DFT results

Formula	Case	Method	Remark	Result
MoO2I2* dissociation to MoOI2* + O* at the (110) surface of molybdenum	-	optB88-vdW//rev-vdW-DF2	this method puts whole depositions too far uphill	ΔE of reaction with adsorbates at infinite separation -0.32 eV
pristine Ru(0001)	reaction Ru(tmm)(CO)3 → C7H5O3Ru* + H* (by C-H scission; Ru(tmm)(CO)3 = tricarbonyl(trimethylenemethane)ruthenium) at a full inhibitor layer of iodoethane (bound by EtI → C2H4* + I* + ½ H2; 2.5 per nm²), simulation cell cross-section 1.57 nm²	rev-vdW-DF2//r2SCAN+rVV10	not checked against measurements	energy change of reaction from isolated reactants to adsorbed products 0.25 eV